compound & case & method & remark & result \\
\hline
pristine surface of amorphous InGaZnO4 & N atom (bonded to 2 C and Sn, and to Zn of the surface) of intact adsorbed Sn(NMe2)4, adsorbed at a surface density of 0.86 × 10¹⁴ per cm² & HSE06 ΔSCF on r2SCAN+rVV10 geometries & not checked against measurements; one small patch, and a learned potential made the glass & N 1s core-level shift relative to N bonded to 2 C and Sn in gas-phase Sn(NMe2)4 1.35 eV \\
dried a-SiO2 slab with a free OH coverage of 1.4 nm⁻² and strained Si exposed at the surface & O atom (bonded to C, and to Si of the surface) of intact adsorbed tBuCOOH, adsorbed at a surface density of 0.69 × 10¹⁴ per cm² & r2SCAN+rVV10 & one small patch, and a learned potential made the glass; the surface is metastable, as it has a lower form; at best metastable, as a reacted form is lower & interatomic distance between bonded O and C atoms 1.27 Å; r(O_ads–Si_surf) 1.78 Å; height above the topmost non-hydrogen atom of the adsorbate-free surface 0.0 Å \\